DFT results

Sr3Hf2S7 (space group I4/mmm, #139), at the lattice parameters of Ba3Hf2S7
functional: HSE06
calculated smallest direct gap: 1.923 eV
hole mass (harmonic mean over directions): 0.750 m_e

AuCoO2 (space group P6_3/mmc, #194), under uniaxial strain of -2.25% in the [0001] direction, other dimensions fixed
functional: MS-PBEl
calculated band gap: 0.39 eV